| Formula | Symmetry | Method | Remark | Result |
|---|---|---|---|---|
| AlB2-type ZrB2 | P6/mmm | HSE06 with spin–orbit coupling | - | intrinsic carrier concentration n_i at T = 300 K 1.3e+21 per cm³; intrinsic carrier concentration n_i at T = 600 K 1.4e+21 per cm³; intrinsic carrier concentration n_i at T = 900 K 1.4e+21 per cm³ |
| TiAg₂BaSe₃S | P1 | HSE06 with spin–orbit coupling | - | intrinsic carrier concentration n_i at T = 900 K 3.3e+16 per cm³ |
| TiP-type HfP | P63/mmc | r2SCAN with spin–orbit coupling | The undoped crystal's own electrons and holes change the coefficient by 10 μV/K or more up to 10²¹ per cm³ at 300 K, up to 10²¹ at 600 K and up to 10²¹ at 900 K, and the second set's often at heavier doping and lower temperature too. Those values, of which some even have their sign reversed, hang on the overlap, and on giving electrons and holes the same relaxation time. r2SCAN can close a real gap | intrinsic carrier concentration n_i at T = 300 K 1.1e+21 per cm³; intrinsic carrier concentration n_i at T = 600 K 1.2e+21 per cm³; intrinsic carrier concentration n_i at T = 900 K 1.3e+21 per cm³ |
| rock-salt neodymium monoantimonide | - | HSE | - | intrinsic carrier concentration n_i at T = 300 K 3.5e+20 per cm³; intrinsic carrier concentration n_i at T = 600 K 3.6e+20 per cm³; intrinsic carrier concentration n_i at T = 900 K 3.9e+20 per cm³ |
| GaInAsP | R3m | HSE06 with spin–orbit coupling | - | intrinsic carrier concentration n_i at T = 300 K 1.3e+13 per cm³; intrinsic carrier concentration n_i at T = 600 K 1.8e+16 per cm³; intrinsic carrier concentration n_i at T = 900 K 2.9e+17 per cm³ |
| Bi₂Sr₅OS | P4/mmm | r2SCAN with spin–orbit coupling | The undoped crystal's own electrons and holes change the coefficient by 10 μV/K or more up to 10¹⁸ per cm³ at 900 K, and the second set's often at heavier doping and lower temperature too. Those values hang on the gap, and on giving electrons and holes the same relaxation time. r2SCAN usually makes a gap too narrow. HSE06 gives these bands a gap of 0.90 eV | intrinsic carrier concentration n_i at T = 600 K 1.4e+16 per cm³; intrinsic carrier concentration n_i at T = 900 K 3.2e+17 per cm³ |
| Ta3SBr7 | Cm | HSE06 with spin–orbit coupling | - | intrinsic carrier concentration n_i at T = 900 K 8.1e+16 per cm³ |
| anticotunnite dimagnesium silicide | - | r2SCAN with spin–orbit coupling | The undoped crystal's own electrons and holes change the coefficient by 10 μV/K or more up to 10²¹ per cm³ at 300 K, up to 10²¹ at 600 K and up to 10²¹ at 900 K, and the second set's often at heavier doping and lower temperature too. Those values hang on the overlap, and on giving electrons and holes the same relaxation time. r2SCAN can close a real gap | intrinsic carrier concentration n_i at T = 300 K 6e+20 per cm³; intrinsic carrier concentration n_i at T = 600 K 6.4e+20 per cm³; intrinsic carrier concentration n_i at T = 900 K 7.1e+20 per cm³ |
| defect chalcopyrite HgGa2Te4 | I-4 | HSE06 with spin–orbit coupling | - | intrinsic carrier concentration n_i at T = 600 K 9.5e+13 per cm³; intrinsic carrier concentration n_i at T = 900 K 1.4e+16 per cm³ |
| HfSeS | P3m1 | HSE06 with spin–orbit coupling | - | intrinsic carrier concentration n_i at T = 900 K 5.3e+16 per cm³ |
| Rh₃ZrB | Pm3̄m | r2SCAN with spin–orbit coupling | The undoped crystal's own electrons and holes change the coefficient by 10 μV/K or more up to 10²⁰ per cm³ at 300 K, up to 10²⁰ at 600 K and up to 10²¹ at 900 K, and the second set's often at heavier doping and lower temperature too. Those values, of which some even have their sign reversed, hang on the overlap, and on giving electrons and holes the same relaxation time. r2SCAN can close a real gap. HSE06 gives these bands no gap | intrinsic carrier concentration n_i at T = 300 K 8.3e+19 per cm³; intrinsic carrier concentration n_i at T = 600 K 1e+20 per cm³; intrinsic carrier concentration n_i at T = 900 K 1.5e+20 per cm³ |
| Al₅P₃Se₃ | Pmm2 | HSE06 with spin–orbit coupling | - | intrinsic carrier concentration n_i at T = 900 K 2.7e+15 per cm³ |